DFT results

Task: estimate the DFT-r2SCAN result for Hf2RhGa3 [Cm].
Answer: imaginary dielectric function ε_2 (interband only) at 0.5 eV 82, imaginary dielectric function ε_2 (interband only) at 0.75 eV 43, imaginary dielectric function ε_2 (interband only) at 1 eV 38, imaginary dielectric function ε_2 (interband only) at 1.25 eV 28, imaginary dielectric function ε_2 (interband only) at 1.5 eV 21 and imaginary dielectric function ε_2 (interband only) at 2 eV 19

Task: estimate the DFT-r2SCAN result for Ni5Pt6Ga [Cmmm].
Answer: DOS at E_F 0.85 per eV per atom

Q: What does r²SCAN+rVV10 give for C₁₅H₂₀N₂O₂ [No. 5]?
A: The mean atomic volume is 9 Å³/atom.

Task: estimate the DFT-r2SCAN result for CuNaCl₂ [No. 62].
Answer: magnitude of e²qQ/h at the Cu site 46.2 MHz and highest-frequency Cu NQR line 23.2 MHz

Q: What does DFT-r2SCAN give for SnCrKS₄ [No. 6]?
A: The energy above hull (E_hull) is 17 meV per atom, the cohesive energy per atom is 3.78 eV per atom, the mass per unit volume is 3.25 g cm⁻³ and the ΔE_f with SOC is -0.999 eV per atom.
In the lab, SnCrKS4 (trigonal) shows a density of 3.06 g/cm³ (115 K, calculated from X-ray cell).

Task: estimate the DFT-r2SCAN result for Ga₄InAu₃La₂ [No. 115].
Answer: Ga 4p projected DOS at the Fermi level (states/eV per Ga atom) 0.30

Q: What does DFT-r2SCAN give for Al₄AgPt₃Ca₂ [No. 115]?
A: The G is 22.1 GPa, the E-modulus is 61.9 GPa, the negative ratio of transverse to axial strain is 0.40, the mass per unit volume is 7.67 g cm⁻³, the bulk modulus is 100 GPa and the universal elastic anisotropy (A_U) is 1.3.

Task: estimate the DFT-HSE06 result for W₃CrLi₄O₁₂ [No. 1].
Answer: theoretical E_g (direct) 1.17 eV

Q: What does r²SCAN+rVV10 shifted to the HSE06 gap give for PbCa₃Se₄ [No. 65]?
A: The long-wavelength refractive index is 2.54, the electronic part of the relative permittivity (ε_el) is 6.46, the index of refraction at 589 nm is 2.73, the Δn(λ → ∞) is 0.018, the 589 nm birefringence is 0.029 and the V_d is 11.

Q: What does r²SCAN+rVV10 give for PuYRb₂Se₄ [No. 10]?
A: The electron occupation of the 4p subshell per selenium atom is 4.8 and the occupied Se 4p band centre relative to the VBM is -2.53 eV.

Q: What does r²SCAN+rVV10 give for LaTeS [No. 129]?
A: The imaginary dielectric function ε_2 (interband only) at 0.5 eV is 6.4, the imaginary dielectric function ε_2 (interband only) at 0.75 eV is 2.0, the imaginary dielectric function ε_2 (interband only) at 1 eV is 1.2, the imaginary dielectric function ε_2 (interband only) at 1.25 eV is 1.9, the imaginary dielectric function ε_2 (interband only) at 1.5 eV is 2.3 and the imaginary dielectric function ε_2 (interband only) at 2 eV is 3.0.

Task: estimate the r²SCAN+rVV10 result for NiBaAs [No. 62].
Answer: Ba 5d projected DOS at the Fermi level (states/eV per Ba atom) 0.61, Ni 3d projected DOS at the Fermi level (states/eV per Ni atom) 0.99, As 4s projected DOS at the Fermi level (states/eV per As atom) 0.018 and As 4p projected DOS at the Fermi level (states/eV per As atom) 0.60

Q: What does DFT-r2SCAN give for ScNiRhSi3 [I4/mmm]?
A: The imaginary dielectric function ε_2 (interband only) at 0.5 eV is 53, the imaginary dielectric function ε_2 (interband only) at 0.75 eV is 37, the imaginary dielectric function ε_2 (interband only) at 1 eV is 34, the imaginary dielectric function ε_2 (interband only) at 1.25 eV is 22, the imaginary dielectric function ε_2 (interband only) at 1.5 eV is 25 and the imaginary dielectric function ε_2 (interband only) at 2 eV is 18.

Task: estimate the DFT-r2SCAN result for CaKBO₃ [No. 194].
Answer: effective mass of electrons 0.56 m0

Q: What does DFT-r2SCAN give for Pb₂BaBrF₅ [No. 129]?
A: The Pugh's ratio B/G is 2.58, the longitudinal wave speed c_L is 3.01 km/s, the transverse acoustic velocity is 1.52 km/s, the Debye sound velocity v_D is 1.71 km/s, the θ_D is 190 K and the minimum lattice thermal conductivity κ_min is 0.47 W/(m K).

Q: What does DFT-r2SCAN give for CaScAu4 [P4/mmm]?
A: The unscreened free-electron (Drude) plasma energy is 4.67 eV, the lowest unscreened intraband plasma energy over electric-field directions is 4.42 eV, the energy of the lowest-lying plasmon is 11.38 eV, the opaque-surface solar absorptance α_sol is 48 %, the visible light transmittance of a 10 nm film is 28 % and the bandwidth of hyperbolic dispersion is 0.00 eV.